{"formula": "AuBiO2", "sg": "P21/m", "xc": "r2SCAN", "length of lattice vector a [angstrom]": 6.435, "lattice parameter b [angstrom]": 3.613, "c-axis lattice parameter [angstrom]": 6.713, "ρ_calc [g/cm³]": 10.38, "average nearest-neighbor distance [angstrom]": 2.063, "β (conventional cell) [deg]": 116.1}
{"formula": "CsCl-type AlY", "xc": "PBEsol", "volume [Å³ per atom]": 22.6}
{"formula": "ZnAl3", "sg": "C2/m", "case": "(010)-oriented surface, 4.2 Å thin film", "xc": "PBEsol", "work function Φ [eV]": 4.35}
{"formula": "CoPtNi3", "sg": "R3m", "case": "(11-20) surface, 5.1 Å film", "xc": "r2SCAN", "magnetic moment per atom [μB per atom]": 0.92}
{"formula": "barium cobaltite", "sg": "Cmcm", "case": "(100)-oriented surface, 11.4 Å thin film", "xc": "HSE06", "maximum local spin moment [μB]": 2.181}
{"formula": "Al4N3P", "sg": "P3m1", "case": "(11-20)-oriented surface, 6.5 Å thin film", "xc": "r2SCAN", "E_vac − E_CBM [eV]": 3.13}
{"formula": "RuNi2Pt3", "sg": "Amm2", "xc": "r2SCAN", "density of electronic states g(E) within roughly 0.4 eV on either side of the Fermi level [states/eV per atom]": 1.009, "spin polarisation in the vicinity of the Fermi level [%]": -22.89, "maximum local spin moment [μB]": 1.462}
{"formula": "Ba6Mg6In4GaGe", "sg": "P-62m", "xc": "PET-MAD-S 1.6 (machine-learned potential)", "Θ_D (elastic) [K]": 181.5}